We ran DFT-HSE06 on the Zn_Al–V_Al complex in α-Al2O3 (R-3c, rhombohedral) (remark: Zn_Al–v_Al(+2) can rearrange into a lower defect; Zn_Al–v_Al(+1) can rearrange into a lower defect; Zn_Al–v_Al can rearrange into a lower defect) and found that its (2+/+) charge transition level above the VBM is 0.39 eV and its (2+/+) charge transition level below the CBM is 7.72 eV.
When the (010) surface of Ge5Te4S (Imm2) (ending in GeTe over GeTe, from the bulk band edges) is calculated with r2SCAN+rVV10, the IP is 4.36 eV.
When S_O in monoclinic HfO2 (P21/c, monoclinic) is calculated with DFT-r2SCAN (remark: the host may rearrange around S_O(+6); S_O(+6) may not be converged), the (6+/4+) charge transition level above the VBM is 0.22 eV.
When O on N's site in SrMg3SiN4 (I41/a) (site 16f at 0.09 0.09 0.95, in the growth that favours it most) is calculated with r2SCAN with HSE06 band edges, the formation energy in the +1 charge state with the Fermi level at the valence band maximum is -1.62 eV.